DFT results

At the DFT (r2SCAN) level, a V_O–2H complex in amorphous InGaZnO₄ (quench rate 270 K/ps) (remark: a learned potential made the glass; not checked against measurements) shows a standard deviation over sites of the lowest single-hop migration barrier for H moving between metal atoms, charge state 0 of 0.67 eV and a σ over sites of the lowest single-hop ΔE‡ for 2 M–H → M–H + OH at q = 0 of 0.32 eV.